DFT results

PET-OMAD-S (machine-learned potential) gives Sr2Ca2Sb2S [I4/mmm] a formation energy of -1.37 eV/atom.
N12 predicts that SnGe₃Te₄ [R-3m, rhombohedral] has a formation energy of -0.09 eV/atom.